We ran r²SCAN+rVV10 on LaAcS₃ (Pnma, #62) and found that its decomposition energy for release of solid S is 2.90 eV per S atom and its weight loss as sulfur in the first decomposition step is 3.5 %. When LaYS3 (Pnma) is calculated with r²SCAN+rVV10, the decomposition energy for release of solid S is 2.21 eV per S atom and the weight loss as sulfur in the first decomposition step is 2.5 %. We ran r²SCAN+rVV10 on Cs₂NaVS₄ (Fddd, #70) (remark: the crystal is unstable) and found that its decomposition energy for release of solid S is 0.21 eV per S atom. We ran r²SCAN+rVV10 on InAlS2 (I4/mcm) and found that its decomposition energy for release of solid S is 1.77 eV per S atom and its weight loss as sulfur in the first decomposition step is 7.8 %.